First-principles data

According to DFT (r2SCAN), an O atom (bonded to 2 Ga and 1 Zn at 1.82 to 2.20 Å) in amorphous InGaZnO4 (defect-free, quenched sample 6) (remark: such values missed their lab check; a learned potential made the glass) has a ¹⁷O NMR quadrupolar coupling parameter C_Q of 5.63 MHz and an asymmetry parameter η of the electric field gradient tensor of 0.88.